1. tetragonal YRe₄Si₂ (space group P4₂/mnm, No. 136), DFT-r2SCAN optimised crystal structure: HSE06 + Boltzmann transport with a constant mean free path (remark: not checked against measurements) transverse orbital magnetoresistance Δρ/ρ (averaged over three axes, with field times mean free path at 100 T nm) 1.6 %, transverse orbital magnetoresistance Δρ/ρ (averaged over three axes, with field times mean free path at 1000 T nm) 57 %, longitudinal orbital magnetoresistance Δρ/ρ (averaged over three axes, with field times mean free path at 100 T nm) 0.86 %, longitudinal orbital magnetoresistance Δρ/ρ (averaged over three axes, with field times mean free path at 1000 T nm) 19 %
2. (001)Si/Si₃N₄ structure, N atom (bonded to 2 Si at 1.64 to 1.68 Å with an angle of 130°; 0.2 Å into the amorphous Si3N4 from the interface) in a stack: HSE06 ΔSCF (remark: atoms' shifts narrowly missed their lab check; one small model of the interface) core-level N 1s binding-energy shift (relative to the mean line inside the amorphous Si3N4) -2.26 eV
3. low-density a-InGaZnO₄ (ρ = 5.53 g/cm³), O atom (bonded to 1 In, 2 Ga and 1 Zn; to 1 In and 2 Ga without the defect; 3.38 Å from the defect) at an O vacancy holding two H (charge +2; as one H on metal and a hydroxyl; the missing O was bonded to 1 Ga and 2 Zn; nearest metals Ga at 2.1 Å, Zn at 2.2 Å, Zn at 2.5 Å, Zn at 3.3 Å and Ga at 3.9 Å): LAK on r²SCAN geometries (remark: such values missed their lab check; a learned potential made the glass) quadrupole coupling C_Q of ¹⁷O -2.45 MHz
4. 5-layer-thick MoSe₂ nanosheet stacked as AbA BcB CaC AbA BcB, registry given bottom first, anions in caps: optB86b-vdW (remark: not checked against measurements) valence band maximum relative to the vacuum above -5.267 eV, conduction band minimum relative to the vacuum above -4.374 eV
5. monoclinic hafnia, Mn(Hf), lowest-energy configuration for each charge state: DFT-r2SCAN (remark: not checked against measurements) transition level above valence band (-1/-2) 2.44 eV, pressure coefficient of the transition level's height above the valence band (-1/-2) 30 meV/GPa, pressure coefficient of the transition level's depth below the conduction band (-1/-2) -24 meV/GPa
6. hydrogen-terminated silicon (110) surface with one H atom on each topmost Si, reaction B2H6 → B2H5* + H* (opening one of the surface's Si-Si bonds), cell footprint 1.25 nm², gas pressure set to 10 Pa: transition-state theory on ωB97M-V//r²SCAN+rVV10 (remark: r2SCAN+rVV10 missed its lab check on sticking probabilities; with estimated vibrations) log10 of the net rate per site in s⁻¹, ignoring competing reactions (150 °C) -30.6, log10 of the net rate per site in s⁻¹, ignoring competing reactions (250 °C) -24.4, log10 of the net rate per site in s⁻¹, ignoring competing reactions (350 °C) -20.2, log10 of the net rate per site in s⁻¹, ignoring competing reactions (450 °C) -17.1
7. OH/NH-terminated β-Si₃N₄(0001) (6.0 OH/nm², 6.0 NH/nm²), etch step (*N)2(*NH)SiF + HCl(g) → (*N)2SiClF···*NH2 (HCl adding across the Si-N back bond (to *NH)), 1.50 nm² supercell: HSE06-D3(BJ)//r²SCAN+rVV10 with a CCSD(T) cluster correction (remark: r2SCAN+rVV10 missed its lab check on barriers; the surface is metastable, as it has a lower form) activation barrier (from the adsorbed state) 1.22 eV, transition-state energy (relative to the separated reactants) 1.00 eV, reverse barrier (from an intermediate) 0.33 eV, overall barrier (largest rise from any state to a later one) 1.22 eV
8. gas-phase dissociation GaCl2(StBu)⁻ → GaCl2⁻ + StBu: ωB97M-V//ωB97X-D3(BJ) (remark: not checked against measurements) dissociation energy at 0 K 1.69 eV
9. gas-phase dissociation GeH3(iBu) → GeH2(iBu) + H: CCSD(T)//ωB97X-D3(BJ) (remark: not checked against measurements) bond dissociation energy at 0 K 3.61 eV
10. a-In-Ga-O (cation ratio In:Ga = 3:1), H atom (of a hydroxyl; nearest O at 0.972 and 2.53 Å; its O has In at 2.15 Å (which has 6 O), In at 2.19 Å (5 O)) at interstitial H (charge -1; as a hydroxyl; nearest metals In at 2.6 Å, In at 2.6 Å, In at 3.2 Å, Ga at 3.2 Å and In at 3.3 Å): HSE06 on r²SCAN geometries (remark: such values missed their lab check, which had only other elements; a learned potential made the glass; it may ionize in a larger cell; metals trap two of the electrons, and in HSE06 such forms are almost never as stable as charge +1) quadrupole coupling C_Q of ²H 0.286 MHz, field-gradient asymmetry η 0.04
11. isolated system of one neutral rhenium atom and one neutral platinum atom, lowest state found, referenced to the free atoms: scalar-relativistic PBE0 (remark: not checked against measurements; lacks spin-orbit coupling, which matters here) interaction energy (1.8 Å apart) 2.739 eV, interaction energy (2 Å apart) -1.791 eV, interaction energy (2.2 Å apart) -3.107 eV
12. gas-phase dissociative ionization e⁻ + SiH(OEt)3 → SiH(OEt)2⁺ + OEt + 2 e⁻: PBE0-D3(BJ)//ωB97X-D3(BJ) (remark: not checked against measurements; a structure keeps a stray imaginary mode) thermochemical threshold energy at 0 K 11.13 eV
13. alpha-aluminum oxide, (F(O) + C(Al)) complex, lowest-energy configuration for each charge state: DFT-HSE06 (remark: not checked against measurements) change in formation energy at a hydrostatic volume change of -1.5% (charge 0) 19 meV, change in formation energy at a hydrostatic volume change of +1.5% (charge 0) -31 meV, change in formation energy at -2% biaxial strain in the (001) plane (charge 0) -138 meV, change in formation energy at +2% biaxial strain in the (001) plane (charge 0) 52 meV, change in formation energy at -1% strain under uniaxial stress along [100] in the most favourable orientation (charge 0) -34 meV, change in formation energy at +1% strain under uniaxial stress along [100] in the most favourable orientation (charge 0) 4 meV
14. Mg+Zr co-substituted AlN in the zinc blende structure (cation site fractions: Mg 12.5%, Zr 12.5%), fully relaxed, single Al₃₆Mg₆Zr₆N₄₈ SQS: DFT-r2SCAN (remark: the same calculation in HSE06 missed its lab check) calculated band gap (counting any defect levels) 2.5 eV
15. gaseous LaBr3, name: lanthanum tribromide: ωB97X-D3(BJ) La-Br distance (center to ligand) 2.730 Å, smallest Br-La-Br angle 119 degrees, largest Br-La-Br angle 120 degrees
16. tetragonal (P4mm) BaTiO₃(001) sandwiched between short-circuited Rh(001) electrodes, 17 cation planes thick, ending in TiO2, fcc Rh strained to fit the film, abrupt single-domain model: RPBE on r²SCAN+rVV10 geometries (remark: the same calculation in r2SCAN+rVV10 missed its lab check; carriers spilled into the film in r2SCAN+rVV10, so barriers and fields reflect a pinned band edge, not the interface; includes any change in the interface's bonding) change in the electron barrier on polarization switching (pointing away from the electrode minus toward it) 0.56 eV